Compound, Space group, Theory, Compression modulus [GPa]
Hf₂N₂Se, "P3̄m1, trigonal", SevenNet-0 (machine-learned potential), 165